## K<sub>2</sub>PdVS<sub>4</sub> (Fddd)
r2SCAN+rVV10 results
3p-projected electron count per K site in the occupied bands: 6.0
band center ε_3p − E<sub>F</sub> of occupied K states: -13.87 eV
4d-projected electron count per Pd site in the occupied bands: 8.9
band center ε_4d − E<sub>F</sub> of occupied Pd states: -2.93 eV
3d-projected electron count per V site in the occupied bands: 3.8
band center ε_3d − E<sub>F</sub> of occupied V states: -2.78 eV

## Rb<sub>3</sub>P<sub>11</sub> (Pbcn)
HSE results
computed band-gap energy: 2.61 eV

## Eu<sub>2</sub>Cl<sub>5</sub> (C2/c), 151Eu Mössbauer parameters
r2SCAN+rVV10 results
Eu Mössbauer isomer shift with respect to EuF<sub>3</sub>: -6.6 mm/s

## La<sub>2</sub>OTe<sub>2</sub> (Ibam)
r2SCAN+rVV10 results
average electron effective mass: 0.39 m₀